| Compound | Space group | Case | Functional | Remark | Result |
|---|---|---|---|---|---|
| GaP | - | nitrogen-vacancy pair (N_{P}–V_{P}), charge 0, spin 1/2, about C1 symmetry, nucleus: P with 4 Ga at 2.35 to 2.45 Å, 2.45 Å from the atom with the most spin | r2SCAN on HSE06 geometries | this charge is never the stable one | net spin on the atom (in its Voronoi cell) 0.063 electrons |
| sixfold-coordinated site on GaF3(01-12) | - | reaction Ga* + F* + HNMe2(g) → Ga(NMe2)* + HF(g) at a top Ga atom (originally bonded to 6 F), simulation cell with a 2.01 nm² cross-section parallel to the surface | HSE06-D3(BJ)//r2SCAN+rVV10 | not checked against measurements; a state may be metastable | reaction energy of the ligand's uptake 0.25 eV |
| RhAl | Pm-3m | Ar at a vacancy trap on the Rh sublattice, Ar coordinated by 8 Al and 6 Rh | r2SCAN | - | Bader charge of Ar -0.40 e; Bader volume of Ar 15.2 Å³ |
| hydroxyl-terminated wurtzite ZnO(0001) with bridging OH at a surface density of 5.6 nm⁻² | - | surface O atom (bonded to Zn, and to Hf of the adsorbate; 0.6 Å above the adsorbate-free surface's top heavy atom) beside the adsorbed product of the step O-H* + Hf(NMe2)4 → O-Hf(NMe2)3* + HNMe2, adsorbate coverage of 0.92 per nm² | r2SCAN ΔSCF on r2SCAN+rVV10 geometries | its lab check passed, but had no case like this; the slab has an unscreened polarization field; the slab's own field lowers the top's lines by roughly 0.2 eV against the substrate's; the product may have lower forms | core-level O 1s binding energy (from the vacuum level of the adsorbate-free surface, calibrated to one measured line) 532.36 eV; core-level O 1s binding-energy shift (relative to the substrate's own line) -0.92 eV; initial-state part of the O 1s shift (relative to the substrate's own line) -1.05 eV |